Calculated properties

RuOF on I-precovered Ru(0001) (5.9 I/nm²), slab cell with a surface area of 1.02 nm² | rev-vdW-DF2 | net Bader charge of the adsorbate -0.62 e | work function change upon adsorption, ΔΦ 0.67 eV | highest harmonic vibrational frequency of the adsorbate 597 cm⁻¹
TiBr4 adsorbed on bare monoclinic ZrO2(-111), coverage 0.75 per nm², intact | r²SCAN+rVV10 | net Bader charge of the adsorbate -0.26 e | E_vac(after adsorption) − E_vac(before adsorption) 0.48 eV
N2 on N-precovered Rh(111) (6.0 N/nm²), slab cell with a surface area of 1.01 nm² | rev-vdW-DF2 (remark: the layer has a lower arrangement that the search missed) | net Bader charge of the adsorbate -0.11 e | work function change upon adsorption, ΔΦ -0.07 eV | highest harmonic vibrational frequency of the adsorbate 2194 cm⁻¹
EtSH adsorbed on TiN(111), with a full layer of O in the places of the next N, non-dissociative adsorption, θ = 1.08 nm⁻² | r²SCAN+rVV10 (remark: an idealized termination) | net Bader charge of the adsorbate 0.18 e | adsorption-induced work function change -1.24 eV
CHNH2 adsorbed on Co/Si-terminated CoSi2(110) | rev-vdW-DF2 | net Bader charge of the adsorbate -0.65 e | adsorbate-induced work function change, one adsorbate per 1.21 nm² -0.75 eV | highest harmonic vibrational frequency of the adsorbate 3447 cm⁻¹
COOH adsorbed on Ir(111) precovered with 1.9 (MeCp) per nm², 1.61 nm² cell | rev-vdW-DF2 | net Bader charge of the adsorbate -0.34 e | work function change upon adsorption, ΔΦ 0.07 eV | highest harmonic vibrational frequency of the adsorbate 3525 cm⁻¹
SiH3(NiPr2) on a free-standing MoS2 monolayer, non-dissociative adsorption, θ = 0.72 nm⁻² | r²SCAN+rVV10 | net Bader charge of the adsorbate 0.00 e | E_vac(after adsorption) − E_vac(before adsorption) 0.23 eV
SiF3 on Si-terminated C54-TiSi2(111) | rev-vdW-DF2 | net Bader charge of the adsorbate -0.46 e | adsorbate-induced work function change, one adsorbate per 1.36 nm² 0.67 eV | highest harmonic vibrational frequency of the adsorbate 825 cm⁻¹
GeH4 adsorbed on bare Si(100), with buckled dimers (p(2×2)), coverage 0.85 per nm², intact | r²SCAN+rVV10 (remark: at best metastable, as a reacted form is lower in r2SCAN+rVV10) | net Bader charge of the adsorbate -0.01 e | E_vac(after adsorption) − E_vac(before adsorption) -0.48 eV
CoCp(CO)2 adsorbed on bare W(110), non-dissociative adsorption, θ = 0.88 nm⁻² | r²SCAN+rVV10 (remark: at best metastable, as a reacted form is lower in r2SCAN+rVV10) | net Bader charge of the adsorbate -2.44 e | adsorption-induced work function change -0.89 eV
SiH2I adsorbed on Ni/Si-terminated NiSi(010) (axes b < a < c) | rev-vdW-DF2 | net Bader charge of the adsorbate -0.12 e | adsorbate-induced work function change, one adsorbate per 1.16 nm² -0.27 eV | highest harmonic vibrational frequency of the adsorbate 2141 cm⁻¹
CO adsorbed on C-precovered (5.6 nm⁻²) Al-terminated RuAl(100), slab cell with a surface area of 1.07 nm² | rev-vdW-DF2 (remark: the surface itself rearranges) | net Bader charge of the adsorbate -0.53 e | work function change upon adsorption, ΔΦ 0.21 eV | highest harmonic vibrational frequency of the adsorbate 1862 cm⁻¹
CH3CNCH3* on Si-terminated IrSi(011) (setting with b < a < c) | rev-vdW-DF2 | net Bader charge of the adsorbate -0.46 e | adsorbate-induced work function change, one adsorbate per 1.57 nm² -0.70 eV | highest harmonic vibrational frequency of the adsorbate 3045 cm⁻¹
Cl adatom on Mo(110) precovered with 5.3 Cl atoms per nm², slab cell with a surface area of 1.12 nm² | rev-vdW-DF2 (remark: the layer rearranges into a higher form than its reference, and a lower one may exist) | net Bader charge of the adsorbate -0.57 e | work function change upon adsorption, ΔΦ 0.06 eV | highest harmonic vibrational frequency of the adsorbate 257 cm⁻¹
HfCl4 adsorbed on the bare a-Al2O3 surface (a = amorphous), non-dissociative adsorption, θ = 0.90 nm⁻² | r²SCAN+rVV10 (remark: one small patch, and a learned potential made the glass; at best metastable, as a reacted form is lower in r2SCAN+rVV10) | net Bader charge of the adsorbate -0.22 e | E_vac(after adsorption) − E_vac(before adsorption) 0.57 eV
RuCpEt(CO)2 adsorbed on β-Si3N4(0001) with 6.0 NH2 and 6.0 NH per nm², non-dissociative adsorption, θ = 0.67 nm⁻² | r²SCAN+rVV10 | net Bader charge of the adsorbate -0.01 e | E_vac(after adsorption) − E_vac(before adsorption) 0.19 eV
CNH adsorbate on Co(0001) | rev-vdW-DF2 | net Bader charge of the adsorbate -0.44 e | adsorbate-induced work function change, one adsorbate per 0.85 nm² -0.26 eV | highest harmonic vibrational frequency of the adsorbate 3401 cm⁻¹
Mo((CH3)3CN)2(N(CH3)2)(NH) adsorbed on Mo/N-terminated β-Mo2N(001) | rev-vdW-DF2 (remark: the program warned about an electronic state) | net Bader charge of the adsorbate -1.56 e | adsorbate-induced work function change, one adsorbate per 1.62 nm² -0.83 eV | highest harmonic vibrational frequency of the adsorbate 3387 cm⁻¹
CCCC adsorbed on Si-terminated Mo3Si(110) | rev-vdW-DF2 | net Bader charge of the adsorbate -3.41 e | adsorbate-induced work function change, one adsorbate per 1.35 nm² 0.04 eV | highest harmonic vibrational frequency of the adsorbate 1269 cm⁻¹
BHCl adsorbed on Cu(111) | rev-vdW-DF2 | net Bader charge of the adsorbate -0.22 e | adsorbate-induced work function change, one adsorbate per 0.9 nm² 0.08 eV | highest harmonic vibrational frequency of the adsorbate 1927 cm⁻¹
CH3N adsorbed on Hf/N-terminated HfN(100) | rev-vdW-DF2 (remark: the program warned about an electronic state) | net Bader charge of the adsorbate -0.98 e | adsorbate-induced work function change, one adsorbate per 1.03 nm² 0.48 eV | highest harmonic vibrational frequency of the adsorbate 2855 cm⁻¹
SiH3(NMe2) adsorbed on bare MgO(100), non-dissociative adsorption, θ = 0.71 nm⁻² | r²SCAN+rVV10 | net Bader charge of the adsorbate -0.07 e | E_vac(after adsorption) − E_vac(before adsorption) 0.23 eV
SiCl2N(CH3)2 on Si-terminated NiSi2(111) | rev-vdW-DF2 | net Bader charge of the adsorbate -0.08 e | adsorbate-induced work function change, one adsorbate per 1.15 nm² -0.15 eV | highest harmonic vibrational frequency of the adsorbate 3033 cm⁻¹
RuO4 adsorbed on bare θ-TaN(0001), ending in Ta, coverage 1.12 per nm², intact | r²SCAN+rVV10 (remark: partly dissociated, with a bond stretched by over 18%; the surface is metastable, as it has a lower form; at best metastable, as a reacted form is lower in r2SCAN+rVV10) | net Bader charge of the adsorbate -3.01 e | adsorption-induced work function change -0.09 eV
cyclic C(CH3)CH2CH2CHCH adsorbed on the Si-terminated HfSi(210) surface (lattice parameters b < c < a) | rev-vdW-DF2 | net Bader charge of the adsorbate -0.58 e | adsorbate-induced work function change, one adsorbate per 1.07 nm² -0.76 eV | highest harmonic vibrational frequency of the adsorbate 3027 cm⁻¹
SiPh(OMe)3 adsorbed on α-cristobalite SiO2(101) with 4.9 single silanols per nm², non-dissociative adsorption, θ = 0.61 nm⁻² | r²SCAN+rVV10 | net Bader charge of the adsorbate 0.07 e | E_vac(after adsorption) − E_vac(before adsorption) -0.99 eV
dicobalt hexacarbonyl tert-butylacetylene adsorbed on fluorinated β-Ga2O3(010), with 2.9 terminal F and 8.7 bridging F per nm², coverage 0.73 per nm², intact | r²SCAN+rVV10 (remark: the surface is metastable, as it has a lower form) | net Bader charge of the adsorbate 0.13 e | E_vac(after adsorption) − E_vac(before adsorption) -0.76 eV
clean monoclinic HfO2(-111) substrate after WCl5 adsorption, non-dissociative adsorption, θ = 0.76 nm⁻² | r²SCAN+rVV10 | net Bader charge of the adsorbate -0.35 e | E_vac(after adsorption) − E_vac(before adsorption) 0.76 eV | magnitude of the net Hirshfeld spin moment on the adsorbate 1.00 μB
CH3N(CH)CH2CH2N(CH3)CH3/CoAl(110) with mixed Al/Co termination | rev-vdW-DF2 (remark: some starts fell apart, so it may be short-lived) | net Bader charge of the adsorbate -0.50 e | adsorbate-induced work function change, one adsorbate per 0.91 nm² -1.79 eV | highest harmonic vibrational frequency of the adsorbate 3026 cm⁻¹
HCOOH/r-TiO2(110) (clean), non-dissociative adsorption, θ = 0.87 nm⁻² | r²SCAN+rVV10 (remark: at best metastable, as a reacted form is lower in r2SCAN+rVV10) | net Bader charge of the adsorbate 0.03 e | E_vac(after adsorption) − E_vac(before adsorption) -0.51 eV
Co(CH2CHCH2)(CO)3 adsorbed on Co/Si-terminated CoSi(100) precovered with 14.1 Si per nm², 1.56 nm² cell | rev-vdW-DF2 | net Bader charge of the adsorbate -0.08 e | work function change upon adsorption, ΔΦ 0.12 eV | highest harmonic vibrational frequency of the adsorbate 3121 cm⁻¹
GaMe3 adsorbed on GaN(0001), with OH on three in four of the top Ga atoms and H2O on the rest, coverage 0.95 per nm², intact | r²SCAN+rVV10 (remark: the slab has an unscreened polarization field; the surface is metastable, as it has a lower form; a bond of the surface opens) | net Bader charge of the adsorbate -0.03 e | E_vac(after adsorption) − E_vac(before adsorption) 0.59 eV